Computed values

According to PBE0-D3(BJ)//ωB97X-D3(BJ), the gas-phase dissociative ionization e⁻ + GaMe(NMe2) → Ga(NMe2) + CH3⁺ + 2 e⁻ (remark: not checked against measurements) has a thermodynamic threshold (T = 0 K) of 11.13 eV.
At the B2GP-PLYP-D3(BJ)//ωB97X-D3(BJ) level, the gas-phase dissociative ionization e⁻ + AlH3(thf) → AlH2(thf)⁺ + H + 2 e⁻ (thf: tetrahydrofuran) (remark: not checked against measurements) shows a thermodynamic threshold (T = 0 K) of 8.55 eV.
According to CCSD(T)//ωB97X-D3(BJ), the gas-phase ion-pair formation e⁻ + MoOClI → MoClI⁺ + O⁻ + e⁻ (remark: not checked against measurements; some of this molecule's thresholds have a large triples correction) has a thermodynamic threshold (T = 0 K) of 13.68 eV.
According to CCSD(T)//ωB97X-D3(BJ), the gas-phase dissociative ionization e⁻ + AcOEt → OAc + C2H5⁺ + 2 e⁻ (parent molecule: ethyl acetate) has a thermodynamic threshold (T = 0 K) of 11.91 eV.
At the r2SCAN-D4//ωB97X-D3(BJ) level, the gas-phase dissociative ionization e⁻ + GeFBr → GeBr + F⁺ + 2 e⁻ (remark: not checked against measurements) shows a thermodynamic threshold (T = 0 K) of 22.91 eV.
According to PBE0-D3(BJ)//ωB97X-D3(BJ), the gas-phase dissociative ionization e⁻ + GeH3(OMe) → GeH2(OMe) + H⁺ + 2 e⁻ (remark: not checked against measurements) has a thermodynamic threshold (T = 0 K) of 17.00 eV.
At the PBE0-D3(BJ)//ωB97X-D3(BJ) level, the gas-phase dissociative ionization e⁻ + MoH2F4 → MoH2F3 + F⁺ + 2 e⁻ (remark: not checked against measurements) shows a thermodynamic threshold (T = 0 K) of 20.99 eV.
At the r2SCAN-D4//ωB97X-D3(BJ) level, the gas-phase dissociative ionization e⁻ + ZrFCl → ZrF⁺ + Cl + 2 e⁻ (remark: not checked against measurements) shows a thermodynamic threshold (T = 0 K) of 12.00 eV.
At the r2SCAN-D4//ωB97X-D3(BJ) level, the gas-phase dissociative electron attachment e⁻ + SnMe3(O2CH) → SnMe2(O2CH)⁻ + CH3 (remark: not checked against measurements) shows a thermodynamic threshold (T = 0 K) of 0.46 eV.
At the CCSD(T)//ωB97X-D3(BJ) level, the ReO2 + Br⁺ + 2e⁻ channel in the electron ionization of gas-phase ReO2Br (remark: not checked against measurements; some of this molecule's thresholds have a large triples correction) shows a thermodynamic threshold (T = 0 K) of 15.83 eV.
At the CCSD(T)//ωB97X-D3(BJ) level, the gas-phase ion-pair formation e⁻ + F2 → F⁺ + F⁻ + e⁻ (parent molecule: fluorine) (remark: not checked against measurements) shows a thermodynamic threshold (T = 0 K) of 15.50 eV.
According to PBE0-D3(BJ)//ωB97X-D3(BJ), the gas-phase dissociative ionization e⁻ + As(NMe2) → As + NMe2⁺ + 2 e⁻ (remark: not checked against measurements; a ground state's spin is unsure; the ion is taken intact, though it has a lower isomer) has a thermodynamic threshold (T = 0 K) of 10.89 eV.
According to B2GP-PLYP-D3(BJ)//ωB97X-D3(BJ), dissociative electron attachment to gas-phase Zr(NH2)3 forming NH2⁻ and Zr(NH2)2 (remark: not checked against measurements; a ground state's spin is unsure) has a thermodynamic threshold (T = 0 K) of 3.91 eV.
According to r2SCAN-D4//ωB97X-D3(BJ), the gas-phase ion-pair formation e⁻ + ZrClI → ZrCl⁺ + I⁻ + e⁻ (remark: not checked against measurements) has a thermodynamic threshold (T = 0 K) of 7.49 eV.
According to ωB97M-V//ωB97X-D3(BJ), the gas-phase dissociative electron attachment e⁻ + InEtCl → InEt + Cl⁻ (remark: not checked against measurements) has a thermodynamic threshold (T = 0 K) of -0.68 eV.
According to ωB97M-V//ωB97X-D3(BJ), the gas-phase dissociative electron attachment e⁻ + Hf(NMe2)2(OiPr) → Hf(NMe2)(OiPr) + NMe2⁻ (remark: not checked against measurements) has a thermodynamic threshold (T = 0 K) of 3.17 eV.